monoclinic ZrTe3(10-1)/tetragonal Ti2N(210) interface | r2SCAN+rVV10 | work of separation: 2.52 J/m² | shortest distance across: 2.31 Å | contact potential: 0.55 eV